At the MACE-MPA-0 (machine-learned potential) level, La1 Nb1 S4 (I-4m2, No. 119) shows a lowest optical phonon at the zone centre (negative if imaginary) of -202.7 cm⁻¹. According to PET-MAD-S 1.6 (machine-learned potential), a 2D form of TaS2 (tantalum disulfide) (biaxial strain ε_∥ = +3%) has a lowest optical phonon at the zone centre (negative if imaginary) of 207.4 cm⁻¹. At the DFT-PBEsol level, GaIn6P7 (R3m) shows a lowest optical phonon at the zone centre (negative if imaginary) of 31.05 cm⁻¹. According to DFT-PBEsol, La2 Mn2 O7 (Fd-3m, No. 227) has a lowest optical phonon at the zone centre (negative if imaginary) of 22.66 cm⁻¹. According to PET-MAD-S 1.6 (machine-learned potential), As7 Ga4 In3 (R3m, No. 160) has a lowest optical phonon at the zone centre (negative if imaginary) of 28.92 cm⁻¹. At the GFN1-xTB (tight binding) level, hcp copper (P63/mmc, No. 194) (+1.6% (0001) biaxial strain) shows a lowest optical phonon at the zone centre (negative if imaginary) of 70.04 cm⁻¹. According to DFT-PBE, α-tungsten carbide has a lowest optical phonon at the zone centre (negative if imaginary) of 579.0 cm⁻¹. At the MACE-MPA-0 (machine-learned potential) level, AuSbSe2 (R3m) shows a lowest optical phonon at the zone centre (negative if imaginary) of 50.01 cm⁻¹. At the DFT-PBEsol level, Ga1 In1 O3 (R3c, No. 161) (ε_[0001] = +1.5%, uniaxial) shows a lowest optical phonon at the zone centre (negative if imaginary) of 131.3 cm⁻¹. At the PET-MAD-S 1.6 (machine-learned potential) level, a 2D form of I1 P1 Zr1 (biaxial strain ε_∥ = +1%) shows a lowest optical phonon at the zone centre (negative if imaginary) of 81.46 cm⁻¹. At the SevenNet-0+D3(BJ) (machine-learned potential) level, La2 O6 Pb1 Zr1 (P21/c, No. 14) shows a lowest optical phonon at the zone centre (negative if imaginary) of -51.77 cm⁻¹. At the DFT-r2SCAN level, hexagonal lanthanum oxide (P-3m1, No. 164) (-3% (0001) biaxial strain) shows a lowest optical phonon at the zone centre (negative if imaginary) of 101.3 cm⁻¹, a mean electronic relative permittivity of 4.432, a long-wavelength refractive index (mean over directions) of 2.105 and a birefringence (extraordinary less ordinary index) of -0.059. Measurements on unstrained La2O3 (P-3m1) find an electronic permittivity of 4 (refractive index squared) and a refractive index of 2. According to SevenNet-l3i5 (machine-learned potential), La1 O6 Sn2 Sr1 (R32, No. 155) has a lowest optical phonon at the zone centre (negative if imaginary) of -94.51 cm⁻¹. According to DFT-PBEsol, cubic perovskite SrNbO3 has a lowest optical phonon at the zone centre (negative if imaginary) of 92.75 cm⁻¹. At the MACE-MPA-0 (machine-learned potential) level, In8O8STe3 (P4/mmm) shows a lowest optical phonon at the zone centre (negative if imaginary) of -134.7 cm⁻¹. According to SevenNet-0 (machine-learned potential), Sn3HfZr2O9 (Cmmm) has a lowest optical phonon at the zone centre (negative if imaginary) of -192.6 cm⁻¹. At the DFT-r2SCAN level, TaSi2 (tantalum disilicide) (I4/mmm, No. 139) shows a lowest optical phonon at the zone centre (negative if imaginary) of 272.2 cm⁻¹. At the SevenNet-0 (machine-learned potential) level, Cr1 N2 Ta1 (P4/mmm, No. 123) shows a lowest optical phonon at the zone centre (negative if imaginary) of 46.61 cm⁻¹. According to DFT (LDA), hexagonal diamond silicon (+3.6% biaxial strain in (0001), no Poisson relaxation) has a lowest optical phonon at the zone centre (negative if imaginary) of 100.1 cm⁻¹. According to PET-OMat-S+D3(BJ) (machine-learned potential), As1 In3 P2 (Pmm2, No. 25) has a lowest optical phonon at the zone centre (negative if imaginary) of 41.61 cm⁻¹. At the DFT-PBEsol level, cubic hafnium oxide shows a lowest optical phonon at the zone centre (negative if imaginary) of 236.4 cm⁻¹, a mean electronic relative permittivity of 5.380, a long-wavelength refractive index (mean over directions) of 2.319 and a birefringence (extraordinary less ordinary index) of 0.000. Experiment gives HfO2 (phase not stated) an electronic permittivity of 4 (from refractive index squared) and a refractive index of 1.95 (infrared). At the MACE-MPA-0 (machine-learned potential) level, Au1 Ga1 Ge2 Sc2 (Pmm2, No. 25) shows a lowest optical phonon at the zone centre (negative if imaginary) of 41.83 cm⁻¹. At the DFT (LDA) level, ZrSiO4 (Cmmm) shows a lowest optical phonon at the zone centre (negative if imaginary) of 128.5 cm⁻¹, a mean electronic relative permittivity of 4.553 and a long-wavelength refractive index (mean over directions) of 2.134. When ZrSiO4 (zircon, I41/amd) is measured, the electronic permittivity is 3.84 (at optical frequencies, approximate) and the refractive index is 1.93 (at 589 nm, single value listed). According to DFT-PBEsol, ordered Sc0.5In0.5N (R-3m, No. 166) (-0.8% (0001) biaxial strain) has a lowest optical phonon at the zone centre (negative if imaginary) of 135.8 cm⁻¹, a mean electronic relative permittivity of 9.027 and a long-wavelength refractive index (mean over directions) of 3.004. According to PET-OMat-S+D3(BJ) (machine-learned potential), ordered Mg0.5Zn0.5O (P4/mmm, No. 123) (+3% biaxial strain in (001), no Poisson relaxation) has a lowest optical phonon at the zone centre (negative if imaginary) of 158.0 cm⁻¹. At the MACE-MPA-0 (machine-learned potential) level, alpha-molybdenum diboride (strained +1.5% in shear between [0001] and [11-20]) shows a lowest optical phonon at the zone centre (negative if imaginary) of 316.5 cm⁻¹. At the CHGNet 0.3.0 (machine-learned potential) level, ordered HgS0.5Te0.5 (P4/mmm, No. 123) (remark: doubtful: it relaxed to a cell whose proportions differ from the given one's by over 8%) shows a lowest optical phonon at the zone centre (negative if imaginary) of -142.5 cm⁻¹. At the DFT-PBE level, LiMgAs (F-43m) (-0.75% uniaxial strain along [001]) shows a lowest optical phonon at the zone centre (negative if imaginary) of 241.7 cm⁻¹, a mean electronic relative permittivity of 7.916 and a long-wavelength refractive index (mean over directions) of 2.814. According to DFT-PBEsol, Al5 As6 Ga1 (Pmm2, No. 25) has a lowest optical phonon at the zone centre (negative if imaginary) of 60.62 cm⁻¹, a mean electronic relative permittivity of 10.15 and a long-wavelength refractive index (mean over directions) of 3.186. According to MACE-MPA-0+D3(BJ) (machine-learned potential), ordered Sn0.25Ge0.25Si0.5O2 (Pmmm, No. 47) has a lowest optical phonon at the zone centre (negative if imaginary) of 109.8 cm⁻¹. According to DFT-PBEsol, Sr2Ca2As2O (Imm2) has a lowest optical phonon at the zone centre (negative if imaginary) of 69.44 cm⁻¹. At the PET-MAD-S 1.6 (machine-learned potential) level, Ge2 Ir3 La1 (P6/mmm, No. 191) shows a lowest optical phonon at the zone centre (negative if imaginary) of 45.67 cm⁻¹.